DFT results

crystal; system; method; remark; result
SiH2I adsorbed on a silicon-terminated C54 TiSi2(111) surface already carrying 4.4 CH3CH(CH3)O per square nanometer; in-plane cell area 1.36 nm²; rev-vdW-DF2; "the surface itself rearranges; the layer rearranges into a higher form than its reference, and a lower one may exist; the layer has a lower arrangement that the search missed; the search may have missed a lower arrangement of the layer"; "net atoms-in-molecules (AIM) charge of the adsorbate -0.37 e; adsorption-induced work function shift Δφ 0.54 eV; highest-frequency harmonic mode of the adsorbate 2174 cm⁻¹"
CH3CHOH adsorbed on Mo(110) with a precoverage of 2.7 CH2CHCH2 nm⁻²; in-plane cell area 1.12 nm²; rev-vdW-DF2; -; "net atoms-in-molecules (AIM) charge of the adsorbate -0.56 e; adsorption-induced work function shift Δφ -0.30 eV; highest-frequency harmonic mode of the adsorbate 3492 cm⁻¹"
AlH3(N(CH3)3) on Ru(0001) with 9.8 O nm⁻² preadsorbed; in-plane cell area 1.02 nm²; rev-vdW-DF2; it may split as it lands; "net atoms-in-molecules (AIM) charge of the adsorbate 0.90 e; adsorption-induced work function shift Δφ -2.78 eV; highest-frequency harmonic mode of the adsorbate 3041 cm⁻¹"
BCl3 on F-capped TiN(111), one full F layer on the next layer's N sites; not dissociated, surface concentration 1.08E14 cm-2; r2SCAN+rVV10; an idealized termination; "net QTAIM charge of the adsorbate 0.02 e; ΔWF on adsorption 0.00 eV"